First-principles data

Formula, System, Theory, Remark, TS1 electronic energy relative to the free reactants (Si-O bond forms) [kJ mol⁻¹]
the aqueous cleavage of the Si-Si bond of SiH3-SiH3 (a cluster model of silicon) by OH⁻, "no further explicit waters, etchant at 1 mol/L, associative path", ωB97M-V/SMD//B3LYP-D4, "this method missed its lab check; the vibrations don't confirm a saddle; with so few waters the separated reactants lie too high, so the etchant seems too reactive", -4.7
Si-C bond scission of SiF3-CH2Cl by water in aqueous solution (cluster model of an as-made or plasma-exposed low-k film), "3 further explicit waters, in pure water, associative path", ωB97M-V/SMD//B3LYP-D4, "this method missed its lab check; no saddle was found, so a constrained structure stands in for it", -18.7